First-principles data

Within WC, Pd2PtHf (#123) is found to have a density of states N(E) averaged over approximately E_F ± 0.2 eV of 0.203 states/eV per atom and a mean magnitude of the group velocity on the Fermi surface of 3.221 10⁵ m/s.

Within rVV10, PbP (#164) (remark: doubtful) is found to have a density of states N(E) averaged over approximately E_F ± 0.2 eV of 0.599 states/eV per atom.

Within r²SCAN+SOC, ordered PtSi0.75Ge0.25 (#6) is found to have a density of states N(E) averaged over approximately E_F ± 0.2 eV of 0.229 states/eV per atom.

1T-SiTe2 was studied in LDA, where its density of states N(E) averaged over approximately E_F ± 0.2 eV equals 0.472 states/eV per atom and its mean magnitude of the group velocity on the Fermi surface equals 5.794 10⁵ m/s.

Within HSEsol, GaFeSi (#216) (keeping the FeGaGe lattice) (remark: doubtful: the cells may be in different spin or electronic states, so their differences needn't come from the stated change) is found to have a density of states N(E) averaged over approximately E_F ± 0.2 eV of 0.287 states/eV per atom.

MoNb3W4 (#8) (under biaxial strain of +0.75% in the (001) plane) was studied in r²SCAN+D3(BJ), where its density of states N(E) averaged over approximately E_F ± 0.2 eV equals 0.462 states/eV per atom, its energy relative to the unstrained structure equals 2.313 meV/atom and its average in-plane stress (tensile positive) equals 3.033 GPa.

Zn2LaP2 (#139) (keeping the LaCu2P2 lattice) was studied in MS-B86bl, where its density of states N(E) averaged over approximately E_F ± 0.2 eV equals 0.328 states/eV per atom.

Y2SbO2 (I4/mmm) was studied in r2SCAN, where its density of states N(E) averaged over approximately E_F ± 0.2 eV equals 0.128 states/eV per atom, its G_VRH equals 37.42 GPa, its Hill Young's modulus E_H equals 97.08 GPa, its C11 equals 154.8 GPa, its C12 equals 68.71 GPa and its C13 equals 37.94 GPa.

AgAu5 (#65) was studied in r2SCAN, where its density of states N(E) averaged over approximately E_F ± 0.2 eV equals 0.269 states/eV per atom.

MoNb2TaP4 (#25) was studied in PBEsol, where its density of states N(E) averaged over approximately E_F ± 0.2 eV equals 0.334 states/eV per atom, its G_VRH equals 131.4 GPa, its Hill Young's modulus E_H equals 326.8 GPa, its Poisson's ratio ν_H in the Hill approximation equals 0.243, its speed of sound (longitudinal, polycrystalline) equals 6.950 km/s and its v_t (polycrystal) equals 4.048 km/s.

Ni2Pt3Ru (#156) (keeping the RuCo3Ni2 lattice) was studied in rMS-RPBEl, where its density of states N(E) averaged over approximately E_F ± 0.2 eV equals 1.000 states/eV per atom, its degree of spin polarisation around E_F equals -24.84 % and its largest single-site spin moment (m_max) equals 0.787 Bohr magnetons.

Au2InSb (#6) (uniaxial strain ε = +0.75% along [010]) was studied in HSEsol+SOC (remark: doubtful: it relaxed to a cell whose proportions differ from the given one's by over 8%), where its density of states N(E) averaged over approximately E_F ± 0.2 eV equals 0.334 states/eV per atom, its mean magnitude of the group velocity on the Fermi surface equals 10.00 10⁵ m/s, its energy relative to the unstrained structure equals 0.109 meV/atom and its uniaxial stress σ (positive in tension) equals 0.216 GPa.

Sn2Ru2LaSr (#99) was studied in optB88-vdW, where its density of states N(E) averaged over approximately E_F ± 0.2 eV equals 0.802 states/eV per atom.

Within r2SCAN, Pd3WTi2Ge3 (#38) is found to have a density of states N(E) averaged over approximately E_F ± 0.2 eV of 0.680 states/eV per atom.

L12 Pd3Ti (#221) (uniaxial strain ε = -1.5% along [111]) was studied in LAK (remark: doubtful: the average over energy may be far from the value at the Fermi level itself, and can even change the other way), where its density of states N(E) averaged over approximately E_F ± 0.2 eV equals 0.611 states/eV per atom and its mean magnitude of the group velocity on the Fermi surface equals 2.117 10⁵ m/s.

Ti2SiC (#123) (uniaxial strain ε = -1% along [100]) was studied in TPSS, where its density of states N(E) averaged over approximately E_F ± 0.2 eV equals 0.196 states/eV per atom and its mean magnitude of the group velocity on the Fermi surface equals 3.589 10⁵ m/s.